vdW-DF2 run on EtNH2 adsorbed on bare TiN(100), coverage 0.86 per nm², intact finished: closest bonding distance of adsorbate N to surface Ti = 2.35 angstrom
r²SCAN+rVV10 run on N2H4 on unpassivated C54-TiSi2(001), molecular adsorbate, areal density 0.64 nm⁻² (remark: the thin slab distorts; the surface is metastable, as it has a lower form) finished: closest bonding distance of adsorbate N to surface Ti = 2.22 angstrom, maximum change in N–N bond length upon adsorption = 0.035 angstrom, largest change in N–H bond distance upon adsorption = 0.010 angstrom
r²SCAN+rVV10 run on tBuNH2 adsorbed on bare anatase TiO2(101), coverage 0.86 per nm², intact finished: closest bonding distance of adsorbate N to surface Ti = 2.28 angstrom, shortest H-bond distance r(H···O), adsorbate N-H donor = 2.29 angstrom, largest change in C–N bond distance upon adsorption = 0.022 angstrom